Simulation summary

N on O's site in amorphous InGaZnO4 (cooled at 3 K/ps), at an O site originally bonded to Zn at 1.97 Å, In at 2.10 Å, In at 2.27 Å, In at 2.45 Å, Fermi level at the conduction band minimum, against ½N2 and ½O2; HSE06 (relaxed in HSE06) (remark: a learned potential made the glass; not checked against measurements, and a related check on crystals missed; one site in one model); E$_{f}$ (q = +1): 5.50 eV; E$_{f}$ (q = 0): 4.60 eV; E$_{f}$ (q = -1): 3.84 eV
Nb(cyclo[CCHCHCHCH])Cp adsorbed on Si-terminated NbSi2(10-12); rev-vdW-DF2 (remark: this method missed its lab check); formation energy with Nb(s), CH$_{4}$(g) and H$_{2}$(g) as reference states: 9.10 eV
CNH2 adsorbed on Co/Si-terminated CoSi(100); RPBE//rev-vdW-DF2 (remark: the same calculation in rev-vdW-DF2 missed its lab check); E$_{form}$ (ref. CH$_{4}$(g), NH$_{3}$(g), H$_{2}$(g)): 2.20 eV
N vacancy near the interface of SiO$_{2}$ on the polar faces of GaN, 1.3 Å into the GaN from interface 1, the Ga face, (0001), of GaN against SiO2, at a site bonded to 4 Ga, Fermi level at the VBM of GaN, against N2 molecules; HISS (remark: one site in one model; the defect moves or rebonds away from this site; includes a wider rearrangement of the stack; not checked against measurements); E$_{f}$ (q = 0): 3.30 eV; E$_{f}$ (q = -1): 6.85 eV
O-vacancy defect near the interface of an amorphous HfO$_{2}$ film on amorphous InGa$_{3}$Zn$_{2}$O$_{8}$, 0.1 Å into the amorphous HfO2 from interface 2, at a site bonded to 2 Hf + 1 In + 1 Zn, Fermi level at the VBM of amorphous InGa3Zn2O8, against O2 molecules; r²SCAN (remark: one site in one model; not checked against measurements); E$_{f}$ (q = 0): 4.16 eV
Cl dopant at the O site of amorphous Ga-Zn-O with cation ratio Ga:Zn = 1:1, at an O site originally bonded to Ga at 1.84 Å, Ga at 1.86 Å, Zn at 1.94 Å, Fermi level at the conduction band minimum, against ½Cl2 and ½O2; HISS (remark: a learned potential made the glass; not checked against measurements; one site in one model; includes a lasting rearrangement of the glass); E$_{f}$ (q = -1): 2.74 eV
H_i close to the Si(111)–SiO$_{2}$ boundary, 2.5 Å into the Si from interface 2, bonded to 2 Si at charge +1, bonded to 1 Si at charge -1, Fermi level at the VBM of Si, against H2 molecules; HSE06 (remark: one site in one model; not checked against measurements); E$_{f}$ (q = +1): 0.88 eV; E$_{f}$ (q = 0): 1.81 eV; E$_{f}$ (q = -1): 2.43 eV
O vacancy near the interface of a SiO$_{2}$ layer on top of Si$_{3}$N$_{4}$, 4.0 Å into the amorphous SiO2 from interface 1, at a site bonded to 2 Si, Fermi level at the VBM of amorphous Si3N4, against O2 molecules; r²SCAN (remark: one site in one model; not checked against measurements); E$_{f}$ (q = 0): 4.91 eV